Calculated properties

| compound | space group | case | theory | remark | quadrupole coupling eQVzz/h of ⁵⁹Co [MHz] | field-gradient asymmetry η |
|---|---|---|---|---|---|---|
| rutile GeO2 | P42/mnm | Co on Ge's site, charge -2, spin 3/2, about D2h symmetry, nucleus: Co with 6 O at 2.01 Å, part of the defect and with the most spin | HSE | not checked against measurements | -139 | 0.24 |